* conversion of adsorbed CH2CH and adsorbed oxygen into adsorbed C2H2 and adsorbed OH on Ru(10-11): rev-vdW-DF2 (remark: this method missed its lab check) E_act vs. separately adsorbed reactants 0.91 eV
* Al(CH3)* + H* → Al* + CH4* on the Al-terminated RuAl(100) surface: optB88-vdW//rev-vdW-DF2 (remark: the same calculation in rev-vdW-DF2 missed its lab check; a lower minimum lies just before the saddle) E_act vs. separately adsorbed reactants 1.51 eV
* reaction NH3* + Br* → NH2* + HBr* on Al-terminated Al3Ti(110): r2SCAN+rVV10//rev-vdW-DF2 (remark: the same calculation in rev-vdW-DF2 missed its lab check; a lower path, on which other bonds change too, may exist; a lower minimum lies just before the saddle) E_act vs. separately adsorbed reactants 1.56 eV
* reaction SiBr* + H* → HBr* + Si* on Si/Ti-terminated C54-TiSi2(131) (axes a < b < c): RPBE//rev-vdW-DF2 (remark: a lower minimum lies just before the saddle; the saddle is mainly another motion than the bond's breaking; the top lies below the separated reactants or products) E_act vs. separately adsorbed reactants 0.22 eV
* surface reaction Al(CH3)3Cl(ads) + TaCl4(ads) → Al(CH3)2Cl(ads) + Ta(CH3)Cl4(ads) on Al-terminated Al3Ta(110): RPBE//rev-vdW-DF2 (remark: the program warned about an electronic state) E_act vs. separately adsorbed reactants 1.44 eV
* reaction Si2H6* + Cl* → SiH3SiH2* + HCl* on Sc/Si-terminated ScSi(010) (axes c < a < b): rev-vdW-DF2 (remark: this method missed its lab check; the program warned about an electronic state; a reactant or product has no intact minimum) E_act vs. separately adsorbed reactants 2.75 eV
* conversion of adsorbed CCCH2CH(O)O and adsorbed oxygen into adsorbed CCCHCH(O)O and adsorbed OH on W(110): r2SCAN+rVV10//rev-vdW-DF2 (remark: the same calculation in rev-vdW-DF2 missed its lab check) E_act vs. separately adsorbed reactants 2.18 eV
* conversion of adsorbed CHCHCHCHCHO and adsorbed oxygen into adsorbed CHCHCHCCHO and adsorbed OH on Cu(111): RPBE//rev-vdW-DF2 E_act vs. separately adsorbed reactants 0.75 eV
* NH* + O* → OH* + N* step on the Si-terminated (10-12) facet of NbSi2: r2SCAN+rVV10//rev-vdW-DF2 (remark: the same calculation in rev-vdW-DF2 missed its lab check; the surface itself rearranges) E_act vs. separately adsorbed reactants 1.13 eV
* NH2* + O* → NH* + OH* on the N-terminated ε-TaN(10-11) surface: rev-vdW-DF2 (remark: this method missed its lab check; the barrier may be too low, as DFT didn't follow the whole path; a much lower path may exist) E_act vs. separately adsorbed reactants 1.39 eV
* reaction Rh(EtCp)* + H* → Rh* + EtCpH* on Rh(111), EtCpH: 1-ethylcyclopentadiene: rev-vdW-DF2 (remark: this method missed its lab check; the saddle is only one stage's, and another may be higher; DFT didn't follow the whole path) E_act vs. separately adsorbed reactants 1.37 eV
* conversion of adsorbed NH3 and adsorbed fluorine into adsorbed NH2 and adsorbed HF on Mo(111): RPBE//rev-vdW-DF2 (remark: a lower minimum lies just before the saddle) E_act vs. separately adsorbed reactants 1.13 eV
* reaction MoCl4* + Si* → MoCl3* + SiCl* on Si-terminated tetragonal MoSi2(112): r2SCAN+rVV10//rev-vdW-DF2 (remark: the same calculation in rev-vdW-DF2 missed its lab check; the surface itself rearranges) E_act vs. separately adsorbed reactants 0.97 eV
* the reaction Si2H6* + I* → SiH3SiH2* + HI* on Si-terminated TiSi(210) (axes b < c < a): rev-vdW-DF2 (remark: this method missed its lab check; an adsorbate has partly split; the barrier may be far too high, as the path may not begin at the reactant's lowest pose; only an estimate, as no saddle converged) E_act vs. separately adsorbed reactants 2.04 eV
* conversion of adsorbed C2H4 and adsorbed oxygen into adsorbed CH2CH and adsorbed OH on Pt(111): RPBE//rev-vdW-DF2 E_act vs. separately adsorbed reactants 1.48 eV
* conversion of surface-bound cyclo[C(CHCH3)CHCHCHCH] to cyclo[C(CHCH2)CHCHCHCH] by O adatoms, with OH* as co-product, on Ir(211): RPBE//rev-vdW-DF2 E_act vs. separately adsorbed reactants 1.26 eV
* conversion of Al(N(CH3)2)* + H* to Al* + HN(CH3)2* over CoAl(110) (Al/Co-terminated): rev-vdW-DF2 (remark: this method missed its lab check; the saddle is only one stage's, and another may be higher; DFT didn't follow the whole path) E_act vs. separately adsorbed reactants 1.56 eV
* reaction NH2* + NH* → NH3* + N* on Hf/N-terminated HfN(100): r2SCAN+rVV10//rev-vdW-DF2 (remark: the same calculation in rev-vdW-DF2 missed its lab check; the program warned about an electronic state; the top lies below the separated reactants or products) E_act vs. separately adsorbed reactants 1.21 eV
* conversion of adsorbed CH3CH(C)NCHCNCCH2 and adsorbed oxygen into adsorbed CH3CH(C)NCHCNCCH and adsorbed OH on Ni(111): RPBE//rev-vdW-DF2 E_act vs. separately adsorbed reactants 0.99 eV
* reaction NiCl* + H* → Ni* + HCl* on Ni/Si-terminated NiSi(111): optB88-vdW//rev-vdW-DF2 (remark: the same calculation in rev-vdW-DF2 missed its lab check) E_act vs. separately adsorbed reactants 2.21 eV
* conversion of Al(N(CH3)2)* + H* to Al* + HN(CH3)2* over NiAl(110) (Al/Ni-terminated): optB88-vdW//rev-vdW-DF2 (remark: the same calculation in rev-vdW-DF2 missed its lab check; the saddle is only one stage's, and another may be higher; DFT didn't follow the whole path) E_act vs. separately adsorbed reactants 1.33 eV
* reaction Ti(N(CH3)2)2CpN* + H* → Ti(N(CH3)2)CpN* + HN(CH3)2* on N/Ti-terminated TiN(100): r2SCAN+rVV10//rev-vdW-DF2 (remark: the same calculation in rev-vdW-DF2 missed its lab check) E_act vs. separately adsorbed reactants 1.10 eV
* elementary step Al(CH3)3* + RhCl3* → Al(CH3)3Cl* + RhCl2* on Al/Rh-terminated RhAl(110): rev-vdW-DF2 (remark: this method missed its lab check; close to its periodic image, so may depend on the cell's size; further bonds break past the saddle) E_act vs. separately adsorbed reactants 0.25 eV
* reaction SiCl* + H* → HCl* + Si* on Co(0001): RPBE//rev-vdW-DF2 (remark: the path may rise further; only an estimate, as no saddle converged) E_act vs. separately adsorbed reactants 2.73 eV